Computed values

1. CaMnF$_{6}$ [P312, #149]: GGA-PBEsol elastic constant C44 39.57 GPa, largest spin moment on one atom 2.689 μB, magnetocrystalline anisotropy (positive for an easy axis) -0.006 meV/atom, magnetocrystalline anisotropy per volume (positive for an easy axis) -0.068 MJ/m³, Poisson's ratio (Hill average) 0.311, longitudinal speed of sound in a polycrystal 4.674 km/s
2. Ag$_{2}$AlGaO$_{4}$ [R$\bar{3}$m, #166]: MACE-MPA-0+D3(BJ) (machine-learned potential) elastic constant C44 25.51 GPa, Poisson's ratio (Hill average) 0.327
3. AlIn$_{2}$N$_{2}$P [P3m1, #156]: MACE-MPA-0 (machine-learned potential) elastic constant C44 22.79 GPa, Poisson's ratio (Hill average) 0.353, Vickers hardness (empirical estimate) 4.780 GPa, longitudinal speed of sound in a polycrystal 5.181 km/s, transverse speed of sound in a polycrystal 2.468 km/s, elastic Debye temperature 322.6 K
4. MgTi$_{2}$B$_{6}$ [P6/mmm, #191]: PET-OMat-S (machine-learned potential) elastic constant C44 191.0 GPa, Poisson's ratio (Hill average) 0.129, longitudinal speed of sound in a polycrystal 11.45 km/s, transverse speed of sound in a polycrystal 7.475 km/s, elastic Debye temperature 1179 K
5. B4NP2As [P3m1]: SG4 elastic constant C44 98.15 GPa, Poisson's ratio (Hill average) 0.318, Vickers hardness (empirical estimate) 11.31 GPa, longitudinal speed of sound in a polycrystal 8.576 km/s, transverse speed of sound in a polycrystal 4.434 km/s, elastic Debye temperature 673.2 K
6. InGaBi$_{2}$ [P$\bar{4}$m2, #115]: SevenNet-l3i5 (machine-learned potential) elastic constant C44 10.62 GPa, Poisson's ratio (Hill average) 0.381, longitudinal speed of sound in a polycrystal 2.730 km/s, transverse speed of sound in a polycrystal 1.195 km/s, elastic Debye temperature 121.1 K
7. RuNi6Ag3 [P3m1]: MACE-MPA-0 (machine-learned potential) elastic constant C44 35.29 GPa, Poisson's ratio (Hill average) 0.340, longitudinal speed of sound in a polycrystal 4.807 km/s, transverse speed of sound in a polycrystal 2.365 km/s, elastic Debye temperature 332.8 K
8. KAlSe2 [I4/mcm]: PET-MAD-S 1.6 (machine-learned potential) elastic constant C44 17.12 GPa, Poisson's ratio (Hill average) 0.218, longitudinal speed of sound in a polycrystal 3.878 km/s, transverse speed of sound in a polycrystal 2.329 km/s, elastic Debye temperature 258.4 K
9. FeCo2Ni [I4/mmm]: PET-OMat-S (machine-learned potential) elastic constant C44 126.1 GPa, Poisson's ratio (Hill average) 0.290, longitudinal speed of sound in a polycrystal 5.681 km/s, transverse speed of sound in a polycrystal 3.090 km/s, elastic Debye temperature 460.7 K
10. Cs4CrS4 [I-42m]: MACE-MPA-0+D3(BJ) (machine-learned potential) elastic constant C44 3.48 GPa, Poisson's ratio (Hill average) 0.314, longitudinal speed of sound in a polycrystal 2.609 km/s, transverse speed of sound in a polycrystal 1.359 km/s, elastic Debye temperature 136.7 K
11. WZrSTe3 [P3m1]: r2SCAN+rVV10 elastic constant C44 16.08 GPa, Poisson's ratio (Hill average) 0.234
12. SrAg$_{6}$Sn$_{2}$ [P4/mmm, #123]: SevenNet-l3i5 (machine-learned potential) (remark: doubtful: it relaxed to a cell whose proportions differ from the given one's by over 8%) elastic constant C44 20.90 GPa, Poisson's ratio (Hill average) 0.381, longitudinal speed of sound in a polycrystal 3.042 km/s, transverse speed of sound in a polycrystal 1.336 km/s, elastic Debye temperature 158.4 K